When the surface reaction N2H4(ads) → 2 NH2(ads) on Mo(110) with N(CH3)2 preadsorbed at a coverage of 2.7 nm⁻² (1.12 nm² cell) is calculated with rev-vdW-DF2, the nitrogen–nitrogen distance in the transition structure (bond being broken) is 1.74 Å, the TS imaginary mode frequency with a frozen slab (absolute value) is 554 cm^-1, the net Bader charge of the adsorbate at the transition state is -0.22 e and the zero-point energy contribution to the forward activation barrier is -0.08 eV.